Computed values

Ti-Ta-Al compound Ti₄TaAl₅ [P4/mmm]
functional: WC
near-Fermi-level density of states (DOS, window half-width ≈ 0.2 eV): 0.817 states/eV per atom

AlB4Sb3As2 [R3m]
functional: GGA-PBEsol
remark: doubtful: the cell's symmetry or starting geometry may have kept it from a lower structure
near-Fermi-level density of states (DOS, window half-width ≈ 0.2 eV): 0.278 states/eV per atom